Simulation summary

| Compound | Symmetry | Method | Bulk modulus [GPa] | expt. |
|---|---|---|---|---|
| LaPtCuSi2 | I-4m2 | r2SCAN | 130 | - |
| WPd3Cu2 | P4/mmm | r2SCAN | 200 | - |
| K4Ti3S14 | C2/c | r2SCAN | 20 | - |
| C17H15BrO | C2 | r2SCAN+rVV10 | 12 | - |
| YCoNiP2 | I-4m2 | r2SCAN | 152 | - |
| Si2NCl5 | P21/c | r2SCAN+rVV10 | 9 | - |
| SrYBi | I4/mmm | r2SCAN+rVV10 | 39 | - |
| Ta2TeSe2 | P21/m | r2SCAN | 73 | - |
| Mg4FeO5 | P-1 | r2SCAN+U | 168 | Mg0.8Fe0.2O (alloy, rock-salt, Fm-3m): bulk modulus = 158 GPa (300 K, isothermal, second-order Birch-Murnaghan fit, X-ray diffraction) |
| Sr2LaPt | P4/nmm | r2SCAN | 25 | - |
| Eu2(C4O4)2(C2O4)·4H2O | P21/c | r2SCAN+rVV10 | 26 | - |
| Ag5Fe2F12 | C2/m | r2SCAN+U | 57 | - |